Calculations on La<sub>8</sub>P<sub>3</sub>S<sub>5</sub> in R-3m, #166 with r²SCAN+rVV10 yield an E<sub>form</sub> of -2.3 eV/atom. With r2SCAN, we obtain for ZnY<sub>2</sub>Si<sub>2</sub> in P4/mbm, #127 an E<sub>form</sub> of -0.7 eV/atom. Calculations on BiIn<sub>2</sub>Mg<sub>8</sub> in C2/m, #12 with r2SCAN yield an E<sub>form</sub> of -0.1 eV/atom. With r2SCAN, we obtain for Cu5Zn in Cmmm an E<sub>form</sub> of 0.0 eV/atom. Calculations on LaFeGe in P4/nmm with r2SCAN yield an E<sub>form</sub> of -0.5 eV/atom. With r²SCAN+rVV10, we obtain for PuAgRbTe<sub>3</sub> in Cmcm, #63 an E<sub>form</sub> of -1.0 eV/atom. Calculations on Nb<sub>4</sub>LiO<sub>6</sub> in Pmmm, #47 with r2SCAN yield an E<sub>form</sub> of -2.4 eV/atom. With r2SCAN, we obtain for SnAu<sub>2</sub>Pd<sub>6</sub> in P4<sub>2</sub>/mnm, #136 an E<sub>form</sub> of -0.2 eV/atom. Calculations on AcPbCsSe<sub>3</sub> in P2<sub>1</sub>/m, #11 with r²SCAN+rVV10 yield an E<sub>form</sub> of -1.5 eV/atom. With r2SCAN, we obtain for SrAgAu2Al2 in P-3m1 an E<sub>form</sub> of -0.6 eV/atom. With r2SCAN, we obtain for AgPd<sub>2</sub>Mg<sub>7</sub> in P3m1, #156 an E<sub>form</sub> of -0.3 eV/atom. Calculations on YSr<sub>5</sub>Te<sub>6</sub> in C2/m, #12 with r²SCAN+rVV10 yield an E<sub>form</sub> of -1.9 eV/atom. Calculations on FeScP in P-62m, #189 with r2SCAN yield an E<sub>form</sub> of -1.0 eV/atom. With r2SCAN, we obtain for CuTa<sub>2</sub> in I4/mmm, #139 an E<sub>form</sub> of 0.1 eV/atom. Calculations on Ga<sub>2</sub>CuTa in P4/mmm, #123 with r2SCAN yield an E<sub>form</sub> of -0.2 eV/atom. With r2SCAN, we obtain for Al<sub>8</sub>ThEu<sub>3</sub> in R3m, #160 an E<sub>form</sub> of -0.5 eV/atom. With r2SCAN, we obtain for PdAu in C2/m an E<sub>form</sub> of -0.1 eV/atom. Calculations on Cu2FeAl in P4/mmm with r2SCAN yield an E<sub>form</sub> of -0.1 eV/atom. With r²SCAN+rVV10, we obtain for C<sub>11</sub>H<sub>12</sub>ClN<sub>3</sub>O in P-1, #2 an E<sub>form</sub> of -0.2 eV/atom. With r2SCAN, we obtain for Ga<sub>3</sub>AuTi<sub>12</sub> in Pmmm, #47 an E<sub>form</sub> of -0.4 eV/atom. Calculations on Mg<sub>5</sub>AgSe<sub>6</sub> in C2/m, #12 with r2SCAN yield an E<sub>form</sub> of -1.2 eV/atom. Calculations on AcRbCs<sub>2</sub>Cl<sub>6</sub> in C2/m, #12 with r²SCAN+rVV10 yield an E<sub>form</sub> of -2.5 eV/atom. With r2SCAN, we obtain for Ag<sub>6</sub>Ba<sub>12</sub>N in R-3, #148 an E<sub>form</sub> of -0.2 eV/atom. Calculations on Ga<sub>2</sub>Ni<sub>7</sub>La<sub>3</sub> in R-3m, #166 with r2SCAN yield an E<sub>form</sub> of -0.4 eV/atom.